| crystal | symmetry | system | expt. | method | remark | result |
|---|---|---|---|---|---|---|
| rutile germania | - | - | band gap 4.6 eV (rutile) | HISS | - | calculated width of the largest electronic gap close to E$_{F}$ 5.406 eV; calculated energy of the lowest unoccupied state relative to the highest occupied state 5.406 eV |
| ordered ZnSiAs$_{1.5}$Sb$_{0.5}$ | C2 | substitutional Bi impurity at the Sb site (Bi$_\text{Sb}$), 1 of 4 replaced | - | HSE06 hybrid DFT | - | calculated width of the largest electronic gap close to E$_{F}$ 1.330 eV; calculated energy of the lowest unoccupied state relative to the highest occupied state 1.330 eV |
| Ag2O3 | Fdd2 | Bi substituting for Ag, 1 in 12 | - | DFT (PBEsol) | - | calculated width of the largest electronic gap close to E$_{F}$ 0.201 eV; calculated energy of the lowest unoccupied state relative to the highest occupied state 0.000 eV |
| InGa$_{6}$P$_{4}$As$_{3}$ | Cm | neutral vacant P site (Va$_\text{P}$) (site 2 of 4), simulation box of 42 atoms | - | HSE06 hybrid DFT | doubtful | calculated width of the largest electronic gap close to E$_{F}$ 0.339 eV; net μ$_{spin}$ per cell 0.500 Bohr magnetons; maximum atom-resolved spin moment 0.058 Bohr magnetons |
| kesterite-type copper zinc tin sulfide | - | substitutional Sc impurity at the Sn site (Sc$_\text{Sn}$), 1 of 4 replaced | - | TM | - | calculated width of the largest electronic gap close to E$_{F}$ 0.545 eV; calculated energy of the lowest unoccupied state relative to the highest occupied state 0.000 eV |
| CdO (cadmium(II) oxide) | P6$_{3}$mc | neutral vacant O site (Va$_\text{O}$) (site 1 of 2), simulation box of 32 atoms | undoped CdO (Fm-3m): optical gap 2.5 eV (direct) | LC-ωPBE | - | calculated width of the largest electronic gap close to E$_{F}$ 5.259 eV; calculated energy of the lowest unoccupied state relative to the highest occupied state 5.259 eV |
| CdZn2Se3 | I-4m2 | neutral Cd vacancy, 30-atom cell | - | optB86b-vdW | - | calculated width of the largest electronic gap close to E$_{F}$ 1.001 eV; calculated energy of the lowest unoccupied state relative to the highest occupied state 0.000 eV |
| La$_{5}$AgSe$_{8}$ | I$\bar{4}$ | substitutional S impurity at the Se site (S$_\text{Se}$) (site 1 of 2), 1 of 16 replaced | - | HISS | - | calculated width of the largest electronic gap close to E$_{F}$ 2.450 eV; calculated energy of the lowest unoccupied state relative to the highest occupied state 2.450 eV |